Computed values

With hybrid DFT (HSE06), we obtain for a neutral Sb-on-Sc antisite (Sb(Sc)) (13-fold site) in monoclinic Sc4CoSb [C2/c] (24-atom cell, from the pure elements) (remark: doubtful: it includes the strain energy of another functional's geometry) a defect formation enthalpy ΔH_f of -2.1 eV.
With hybrid DFT (HSE06), we obtain for Ca replacing Sr (Ca(Sr)) in tetragonal Sr2Pt3Ga4Sn [P-4m2] (1 in 8) a substitution energy of 0.0 eV.
With DFT (r2SCAN), we obtain for a trigonal MgInVCl6(11-20) slab [P312] (12.6 Å film) (remark: doubtful: the reference from which the result counts may be unsound) a surface formation energy of 0.1 J/m2.
Calculations on a trigonal PdNi2(10-10) slab [P-3m1] (4.5 Å film) with vdW-DF2 yield an electronic DOS in a window of about ±0.2 eV centered on the Fermi energy of 1.779 states/eV per atom, a degree of spin polarisation around E_F of -66.34 % and a max. atomic spin moment m_s of 0.769 μB.